Crystal	System	Theory	Remark	Result
bare W(110) slab	reaction [C5H7O2]* + Hf(MeCp)2Me2 → Me* + [C5H7O2]Hf(MeCp)2Me* (Hf(MeCp)2Me2 = dimethylbis(methylcyclopentadienyl)hafnium) at a full inhibitor layer of acetylacetone (enol) (bound by Hacac → C5H7O2* + ½ H2; 2.7 per nm²), cell footprint 1.48 nm²	r2SCAN+rVV10	an unconfirmed saddle	interatomic distance between the reacting hafnium and oxygen atoms at the transition state 2.29 angstrom; interatomic distance between the reacting hafnium and carbon atoms at the transition state 2.78 angstrom; interatomic distance between the reacting carbon and tungsten atoms at the transition state 2.76 angstrom
bare Ru(0001)	reaction [C4H7O]* + HfCp2Me2 → Me* + [C4H7O]Hf(C5H5)2Me* (HfCp2Me2 = bis(cyclopentadienyl)dimethylhafnium) at a full inhibitor layer of butanal (bound by butanal → C4H7O* + ½ H2; 3.8 per nm²), 1.57 nm² cell	r2SCAN+rVV10	-	interatomic distance between the reacting hafnium and oxygen atoms at the transition state 2.48 angstrom; interatomic distance between the reacting hafnium and carbon atoms at the transition state 2.77 angstrom; interatomic distance between the reacting carbon and ruthenium atoms at the transition state 3.39 angstrom
bare Cu(111) slab	reaction HfCp(OMe)3 → Hf(C5H5)(OMe)2* + OMe* (HfCp(OMe)3 = (cyclopentadienyl)trimethoxohafnium) at a full inhibitor layer of butanethiol (bound by BuSH → C4H9S* + ½ H2; 6.1 per nm²), less one molecule per cell,, cell footprint 1.48 nm²	r2SCAN+rVV10	the inhibitors move aside, over an unknown barrier	interatomic distance between the reacting hafnium and oxygen atoms at the transition state 2.80 angstrom; interatomic distance between the reacting oxygen and copper atoms at the transition state 2.01 angstrom
amorphous HfO2 with 6.7 OH per nm²	reaction HfCl4 → HfCl3* + Cl* at a full inhibitor layer of FC6H4NH2 (bound by FC6H4NH2 + OH* → C6H5NF* + H2O; 3.3 per nm²), less one molecule per cell,, 1.19 nm² cell	r2SCAN+rVV10	one patch of a glass that a learned potential made	interatomic distance between the reacting hafnium and oxygen atoms at the transition state 2.79 angstrom; shorter of the two reacting Cl-Hf distances at the TS 2.58 angstrom; longer reacting Cl-Hf distance at the transition state 2.80 angstrom